Computed values

[r2SCAN+rVV10] wurtzite GaN with Hf on 12.5% of the cation sites and compensating vacancies on 4.17% of the cation sites, stress-free, one quasi-random Ga40Hf6N48 cell, single domain (remark: not checked against measurements): second-order elastic constant C11 = 306 GPa, second-order elastic constant C12 = 133 GPa, second-order elastic constant C13 = 103 GPa, second-order elastic constant C33 = 291 GPa, second-order elastic constant C44 = 84 GPa
[r2SCAN+rVV10] Br-covered Ru(0001) at a coverage of 1.3 Br atoms/nm², starting from the clean surface, 0.76 nm² slab cell: mean Bader atomic charge q_B of added fcc-site Br bonded to 3 neighboring Ru = -0.37 e, average Br-Ru bond length for added Br at an fcc hollow site bonded to 3 Ru = 2.598 Å
[LAK on r2SCAN geometries] amorphous 4:2:3 indium-gallium-zinc oxide, Ga atom (bonded to 4 O at 1.80 to 1.89 Å) (the lower in coupling of 2 such), pristine structure from quench run 2 (remark: such values missed their lab check; a learned potential made the glass): gallium-71 quadrupolar coupling C_Q = 15.5 MHz
[ωB97M-V//PBE0-D3(BJ)] gas-phase reaction BHF2 → BF + HF (remark: this method missed its lab check on main-group barriers): activation enthalpy at 298 K (one step) = 416.1 kJ/mol
[r²SCAN] substitutional Ag on the Al site at the Σ3 (112)[11̄0] symmetric tilt grain boundary of CsCl-type NiAl, A = 0.80 nm² per solute (remark: not checked against measurements): segregation energy at the most stable site, relative to a substitutional site in bulk NiAl (negative = favorable segregation) = -0.40 eV
[r2SCAN+rVV10] coherently strained Pt film on clean W-terminated WC(0001): film strain from lattice mismatch, own FCC (111) reference (+ = tensile, − = compressive) = 4.7 %
[r2SCAN-D4//ωB97X-D3(BJ)] the gas-phase dissociation AsCl2(NCO) → AsCl(NCO) + Cl (remark: not checked against measurements): 0 K bond dissociation energy = 3.19 eV
[optB88-vdW//r2SCAN+rVV10] bare W(110) slab, reaction Mo(PhEt)2 → C16H19Mo* + H* (by C-H scission; Mo(PhEt)2 = bis(ethylbenzene)molybdenum) at a full inhibitor layer of (dimethylamino)trimethylsilane (bound by SiMe3(NMe2) → SiC5H14N* + ½ H2; 2.0 per nm²), less one molecule per cell,, in-plane cell area 1.48 nm² (remark: not checked against measurements): E_a from the adsorbed state = 0.08 eV